First-principles data

clean Ru(0001), surface Ru atom (bonded to 9 Ru, and to S of the adsorbate; 0.1 Å above the adsorbate-free surface's top heavy atom; one of 3 alike) beside adsorbed atomic S, coverage 0.99 × 10¹⁴ cm⁻² | RPBE ΔSCF on r²SCAN+rVV10 geometries | Ru 3d5/2 XPS peak position on a Fermi-referenced binding-energy scale calibrated with one measured line 279.74 eV | Ru 3d5/2 BE shift from the substrate signal -0.26 eV